DFT results

3C-SiC (F-43m), Sn on C's site, neutral, 1e20 defects/cm³ | r2SCAN + T-matrix and Boltzmann transport (remark: this method missed its lab check; may not be converged in the phonon mesh) | lattice thermal conductivity at 200 K: 232 W/(m K) | lattice thermal conductivity at 400 K: 149 W/(m K) | lattice thermal conductivity at 600 K: 111 W/(m K)
molybdenum phosphide (P-6m2), freestanding 3.08-nm-thick (10-10)-oriented thin film, 22 atomic layers, unlike faces with the top one P-terminated, 300 K, current along [0001] | PBEsol + non-self-consistent spin-orbit coupling on rescaled r2SCAN geometries (remark: not checked against measurements) | ballistic conductance per width (Fermi level shifted by -0.2 eV): 25.2 G₀/nm | ballistic conductance per width (Fermi level shifted by -0.1 eV): 23.5 G₀/nm | ballistic conductance per width (Fermi level shifted by +0.1 eV): 22.6 G₀/nm | ballistic conductance per width (Fermi level shifted by +0.2 eV): 21.8 G₀/nm
dihafnium silicide (I4/mcm), Hf on the Si site | PBEsol + dilute-defect thermodynamics with r2SCAN vibrations (remark: not checked against measurements) | log10 of the equilibrium concentration per lattice site at 400 °C (stoichiometric crystal): -23.3 | log10 of the equilibrium concentration per lattice site at 400 °C (0.2 at.% excess Hf): -2.7 | log10 of the equilibrium concentration per lattice site at 400 °C (0.2 at.% excess Si): -39.2
electron-induced loss of a singly charged fluorine cation from gas-phase CH3CHF leaving neutral CH3CH and 2 free electrons, parent molecule: 1-fluoroethyl radical | CCSD(T)//ωB97X-D3(BJ) (remark: not checked against measurements; a ground state's spin is unsure) | thermochemical threshold energy at 0 K: 22.48 eV
elementary step Si2H6* → SiH3SiH2* + H* on N(CH3)2-covered Mo(110) with 4.5 preadsorbed N(CH3)2 per nm², 1.12 nm² cell | optB88-vdW//rev-vdW-DF2 (remark: not checked against measurements; it may split as it lands; the layer rearranges into a higher form than its reference, and a lower one may exist; an adsorbed state may be short-lived) | reaction energy (each species adsorbed separately): -1.56 eV
amorphous Ga2O3, Ga atom (bonded to 5 O; 3.81 Å from the defect) at interstitial H (charge -1; as H on metal; nearest metals Ga at 1.5 Å, Ga at 2.9 Å, Ga at 2.9 Å, Ga at 3.0 Å and Ga at 3.3 Å) | r²SCAN (remark: not checked against measurements; a learned potential made the glass; usually not the lowest form at this charge; without the cell's charged background, about 0.2 eV higher per unit of positive charge; with the core hole its sign may differ) | initial-state Ga 1s binding-energy shift (relative to its element's mean in the defect-free film): -0.06 eV | initial-state Ga 1s binding-energy shift (relative to the same atom without the defect): -0.08 eV
H atom in an interstitial position near the boundary between orthorhombic HfO2(100) and amorphous SiO2, 0.8 Å into the amorphous SiO2 from interface 2, bonded to 1 O at charge +1, bonded to 2 Hf at charge -1 | HSE (remark: one site in one model; the H stays a proton, with its electrons on the stack's own atoms) | net spin moment (charge state 0): 1 μB | length of the H atom's shortest bond, to O (charge state 0): 1.042 Å | intrinsic atomic orbital (IAO) charge of the H atom (charge state 0): 0.28 e | largest Hirshfeld spin of one atom, on Hf (charge state 0): 0.45 μB
an isolated pair of neutral V and Pd atoms, lowest electronic state found | scalar-relativistic r2SCAN | energy of the next electron configuration found above the lowest (1.6 Å apart): 0.28 eV | energy of the next electron configuration found above the lowest (1.8 Å apart): 0.04 eV | energy of the next electron configuration found above the lowest (2 Å apart): 0.08 eV
first transition state in the aqueous cleavage of the Si-N bond of Si(NH2)2F-NHSiH3 (a cluster model of silicon nitride) by acid hydrolysis with H3O⁺, 4 further explicit waters, etchant at 1 mol/L, associative path; at this point: Si-O forms | B3LYP-D4/C-PCM | Si-N distance (bond to the leaving group): 1.693 Å | magnitude of the imaginary frequency: 55 cm-1 | Si-O distance (forming bond): 2.703 Å | angle between the forming bond and the bond to the leaving group: 84 degrees
sinoite (disilicon dinitride oxide), vacancy on the N sublattice, net spin 0 μB at charge +1 and 1 μB at charge 0 | HISS + one-dimensional multiphonon theory with HSE06 coupling (remark: the same atoms are lower as another defect; depends on where the coupling is taken; such values missed their lab check badly, and real capture can be far faster) | direct multiphonon capture cross-section at 300 K (hole capture at charge 0): 1.5e-23 cm²
niobium dioxide (I41/a) | rev-vdW-DF2 (remark: not checked against measurements) | harmonic enthalpy of formation at 298 K (from solid Nb and O2 gas at 1 bar): -2.697 eV/atom
solid Sn(C10H18P2) (C10H18P2 has SMILES CC(C)(C)C1=PC(C(C)(C)C)=P1), molecular crystal, space group C2/c, 2 formula units per primitive cell | rev-vdW-DF2 | mean Sn-P bond length: 2.649 Å | mean Sn-C bond length: 2.456 Å | shortest intermolecular P-P contact: 3.63 Å | shortest intermolecular H-H contact: 2.27 Å | shortest intermolecular P-H contact: 3.00 Å | shortest intermolecular Sn-P contact: 3.95 Å
tungsten aluminum boride (Cmcm) | GGA-PBEsol (remark: not checked against measurements) | squared Drude plasma energy (along a): 20.5 eV² | squared Drude plasma energy (along b): 4.98 eV² | squared Drude plasma energy (along c): 11.8 eV²
hexagonal close-packed magnesium | r2SCAN+SOC (remark: not checked against measurements) | Fermi surface area summed over both spins: 29.2 Å⁻² | mean Fermi velocity: 11.7 ×10⁵ m/s | density of states at the Fermi level: 0.377 states/(eV atom)
the gas-phase dissociation TiCpCl⁻ → TiCp⁻ + Cl | ωB97M-V//ωB97X-D3(BJ) (remark: not checked against measurements; a ground state's spin is unsure) | dissociation energy at 0 K: 5.47 eV
gas-phase electron-impact dissociative ionization Ru(PF3)4 + e⁻ → PF3⁺ + Ru(PF3)3 + 2e⁻ | ωB97M-V//ωB97X-D3(BJ) (remark: not checked against measurements; a ground state's spin is unsure) | thermochemical threshold energy at 0 K: 13.20 eV
O at the asymmetric 86° grain boundary (8 -9 1 5)/(4 -3 -1 -15) in hcp Ru, lowest arrangement found, 1.93 solute atoms per nm² | GGA-PBEsol (remark: not checked against measurements; the solute changed the boundary's structure) | segregation energy from its most stable site in bulk Ru (negative if bound) (mean per solute atom): -2.83 eV
Zn(SiCl3)⁺ + Cl + 2e⁻ channel in electron ionization of gaseous Zn(SiCl3)Cl | PBE0-D3(BJ)//ωB97X-D3(BJ) (remark: not checked against measurements) | thermochemical threshold energy at 0 K: 11.68 eV
RuAl(110) (clean surface), N atom (bonded to H, C and N) of intact adsorbed benzotriazole, coverage 1.00 per nm² | r2SCAN+rVV10 | bond length N-H: 1.01 Å | bond length N-C: 1.35 Å | bond length N-N: 1.40 Å | height above the adsorbate-free surface's top heavy atom: 2.6 Å
AlB2-type HfB2 (P6/mmm) | optB88-vdW//rev-vdW-DF2 (remark: not checked against measurements) | harmonic free energy of formation at 200 °C: -0.977 eV/atom | harmonic free energy of formation at 300 °C: -0.974 eV/atom | harmonic free energy of formation at 400 °C: -0.970 eV/atom
reaction Si2Cl6* → 2 SiCl3* on Ni-terminated δ-Ni2Si(100) (axes b < a < c) | RPBE//rev-vdW-DF2 (remark: only an estimate, as no saddle converged; the reactant is unbound in this method, so this means little) | activation barrier from the adsorbed reactant: 0.57 eV
clean Ge(111)-2×2 with adatoms, reaction SiH2Cl2(g) → SiH2Cl* + Cl* (dissociative adsorption; SiH2Cl goes to the Ge rest atom and Cl to the Ge adatom) at an adatom and the nearest rest atom (bare Ge and bare Ge), 1.66 nm² cell | HSE06-D3(BJ)//r2SCAN+rVV10 (remark: not checked against measurements) | adsorption energy before reaction (negative if bound): -0.56 eV | reaction energy (from the separated reactants to the product): -1.28 eV
the aqueous conversion of [Ge(HPO4)(OH)4]²⁻ (trigonal bipyramidal, singlet, ligand bound by 1 phosphoryl O, protonated at phosphoryl O) to [Ge(HPO4)(OH)4(H2O)]²⁻ (octahedral, singlet, ligand bound by 1 phosphoryl O, protonated at phosphoryl O), balanced by liquid water; ligand, in any protonation state: phosphate | ωB97M-V/SMD//B3LYP-D4 with no outer waters (remark: not checked against measurements) | standard Gibbs energy change at 25 °C: 26.8 kJ/mol
cubic Laves phase Al2Sc, r2SCAN structure | PBEsol + Boltzmann transport with a constant mean free path (remark: not checked against measurements) | transverse orbital magnetoresistance Δρ/ρ (averaged over three axes, with field times mean free path at 100 T nm): 1.2 % | transverse orbital magnetoresistance Δρ/ρ (averaged over three axes, with field times mean free path at 1000 T nm): 40 % | longitudinal orbital magnetoresistance Δρ/ρ (averaged over three axes, with field times mean free path at 100 T nm): 0.89 % | longitudinal orbital magnetoresistance Δρ/ρ (averaged over three axes, with field times mean free path at 1000 T nm): 23 %